Crystal & System & Theory & Remark & Transition-state energy referenced to the vapour-phase reactant [eV] \\
\hline
the reaction Ru(EtCp)2* → Ru(cyclo[C(CHCH3)CHCHCHCH])(EtCp)* + H* on Ru(0001) precovered with 0.6 (EtCp) per nm² & 1.59 nm² cell & optB88-vdW//rev-vdW-DF2 & the same calculation in rev-vdW-DF2 missed its lab check on clean surfaces' barriers; any barrier to entering the layer is left out & -0.74 \\
the reaction N2H4* → NH2NH* + H* on Mo(110) precovered with 1.7 (Cp) per nm² & 1.75 nm² cell & optB88-vdW//rev-vdW-DF2 & the same calculation in rev-vdW-DF2 missed its lab check on clean surfaces' barriers; any barrier to entering the layer is left out & -0.90 \\